DFT results

Within MACE-MPA-0 (machine-learned potential), PdBaSb2 in #63 is found to have an E_f of -0.80 eV/atom.

TaGaO4 in #109 was studied in r2SCAN+D3(BJ)-ATM, where its E_f equals -2.67 eV/atom.

ordered In0.75Al0.25P0.25Sb0.75 in #160 was studied in PBEsol, where its E_f equals -0.08 eV/atom.

Within SCAN, Pt3Te2Se in #155 (remark: doubtful: it includes the strain energy of another functional's geometry) is found to have an E_f of -0.21 eV/atom.

Within optB88-vdW, a sheet of W3MoS4Te4 in Cm (1 layer) is found to have an E_f of -0.45 eV/atom.

Hf2TiSnS8 in P2/m was studied in r2SCAN+D3(BJ), where its E_f equals -1.45 eV/atom.

Within WC, InZnZr2 in #47 is found to have an E_f of -0.30 eV/atom.

ordered ZnSe0.6Te0.4 in #160 was studied in r2SCAN+SOC (remark: doubtful: it includes the strain energy of another functional's geometry), where its E_f equals -0.70 eV/atom.

Within MACE-MPA-0 (machine-learned potential), Ba3SrLa2O6 in C2 is found to have an E_f of -2.75 eV/atom.

Within LAK, B1 ZnO (remark: doubtful: it includes the strain energy of another functional's geometry) is found to have an E_f of -1.64 eV/atom. In experiments on ZnO (P63mc), the formation enthalpy is -1.8048 eV/atom (298.15 K).

Within TPSS, AgPt2S3 in #164 (remark: doubtful: it includes the strain energy of another functional's geometry) is found to have an E_f of -0.23 eV/atom.

Within HSE06, SnHgLi2S3Te in #8 is found to have an E_f of -0.75 eV/atom.